At the r2SCAN level, As on the O site in a sheet of GeO (As doping level: 25%) (remark: doubtful) shows a work function of 4.03 eV.
According to PBEsol, Ga on the Si site in SnMgSi₂O₇ (space group C2, No. 5) (site fraction 1/6) has a substitution energy of 5.41 eV.
According to HSE06, the (100) Y₂Ge₃N₄O₃ surface (space group P-42₁m, No. 113) (11.7-Å-thick slab) has a calculated smallest direct gap of 3.340 eV.
According to WC, a neutral O interstitial in SrMg4La (space group F-43m) (24-atom cell) has a density of states within about 0.4 eV of the Fermi level of 0.808 states/eV per atom.
According to r²SCAN+SOC, a neutral Al vacancy (site 4 of 5) in Al₇GaSr₂ (space group P-4m2, No. 115) (40-atom supercell) has a density of states within about 0.4 eV of the Fermi level of 0.273 states/eV per atom.
According to HSE06, Pt3Cu (space group C2/m) has a density of states within about 0.4 eV of the Fermi level of 0.710 states/eV per atom.
At the MS1 level, the (110) FeSc₂Mg surface (space group P4/mmm, No. 123) (6.6-Å-thick slab) shows a density of states within about 0.2 eV of the Fermi level of 1.196 states/eV per atom.
According to HSE06, a neutral N vacancy (site 5 of 8) in Al₇InN₈ (space group Pm, No. 6) (32-atom supercell) has a calculated widest gap near the Fermi level of 2.610 eV and a calculated gap between filled and empty levels of 0.000 eV.
At the vdW-DF3-opt2 level, SnPt₃Sc₂ (space group P-3m1, No. 164) shows a density of states within about 0.4 eV of the Fermi level of 0.488 states/eV per atom.
At the HSE12s level, Ti2NbAl9 (space group Immm) shows a density of states within about 0.4 eV of the Fermi level of 0.298 states/eV per atom.
According to r2SCAN, the (010) InNa₅O₄ surface (space group Pmmn, No. 59) (7.6-Å-thick slab) has an ionization energy of 3.69 eV.
At the HISS+SOC level, the (100) surface of Pt4Ag (space group I4/m) (9.4 Å film) shows a work function of 5.25 eV.